Crystal	Symmetry	Theory	Result
Co2Pd4As3	Amm2	r²SCAN	nearest neighbours (Co–As) 2.30 Å; nearest neighbours (Pd–As) 2.44 Å
Sr2CaSi2	Immm	r²SCAN	nearest neighbours (Si–Si) 2.55 Å; nearest neighbours (Ca–Si) 3.11 Å; nearest neighbours (Sr–Si) 3.28 Å
Cu6MnTaTe8	P-4m2	r2SCAN+rVV10	nearest neighbours (Cu–Te) 2.56 Å; nearest neighbours (Mn–Te) 2.60 Å; nearest neighbours (Ta–Te) 2.66 Å
CrAl5	R-3c	r²SCAN	nearest neighbours (Cr–Al) 2.70 Å; nearest neighbours (Al–Al) 2.71 Å